Task: estimate the DFT (r2SCAN) result for Mn4AlSnBi3 (space group Cm).
Answer: total magnetic moment per atom 1.64 μ_B/atom